Calculated properties

r²SCAN molecular dynamics predicts that the recoil ejection of H from the surface of bare p(2×2) buckled-dimer (100) surface of germanium modified by adding 1.6 HCl per square nanometer (PKA: H with 1 H–Ge bond to the surface, depth from topmost atom: 0.51 Å, E_PKA = 3.286 eV, direction: outward normal, cell: 1.28 nm², temperature: 0 K, one trajectory) has an E_kin,⊥ of the H atom at 2.28 fs of 2.24 eV, an E_kin,⊥ of the H atom at 5.34 fs of 0.94 eV, an E_kin,⊥ of the H atom at 10 fs of 0.42 eV and an E_kin,⊥ of the H atom at 16.69 fs of 0.20 eV. r²SCAN molecular dynamics predicts that the recoil ejection of H from the surface of (2×1)-reconstructed Si(100) surface with one H per dimer atom, to which 3.4 HF per nm² are then added (PKA: H with 1 H–Si bond to the surface, depth from topmost atom: 1.92 Å, E_PKA = 3.707 eV, direction: outward normal, cell: 1.18 nm², temperature: 0 K, one trajectory) has an E_kin,⊥ of the H atom at 2.14 fs of 2.60 eV, an E_kin,⊥ of the H atom at 4.95 fs of 1.16 eV, an E_kin,⊥ of the H atom at 9.2 fs of 0.50 eV, an E_kin,⊥ of the H atom at 15.29 fs of 0.24 eV and an E_kin,⊥ of the H atom at 23.26 fs of 0.15 eV.